Simulation summary

Calculations on Fe15Si [Pm-3m] with PBEsol+DMFT yield a maximum dynamically screened moment of a d shell in the paramagnetic state of 2.131 μB and a largest instantaneous d-shell moment m_inst of 2.503 μB.